Crystal; Symmetry; Theory; ⟨d⟩ from the Pb site to its 4 NNs [Å]
PbSiGe2; C2/m; r2SCAN; 2.705
PbZn5S4Te2; #8; HSE06; 2.805
PbP; #12; r2SCAN+rVV10; 3.202
PbZn3S2Se2; #6; HSE06; 2.836
SrZrPb2O7; #5; r2SCAN; 2.137
Cs2HgPbS4; #5; r2SCAN; 2.524
PbHg3TeSe3; #8; r2SCAN; 3.031
PbHg2S3; #9; r2SCAN; 2.832
ordered PbZnS0.5Te1.5; #6; r2SCAN; 3.147
ordered PbGe0.25Sn0.75; #3; r2SCAN; 2.928
Mg2PbHg3Se3Te3; Cm; HSE06; 3.019
PbSi2; #10; r2SCAN; 2.707